Computed values

When the (102) surface of tetragonal ordered In0.5Ga0.5N in #122 is calculated with r2SCAN+rVV10, the ionization energy is 5.6 eV.
We ran r2SCAN on the (001) surface of orthorhombic NaInSn2 in #19 and found that its ionization energy is 3.9 eV.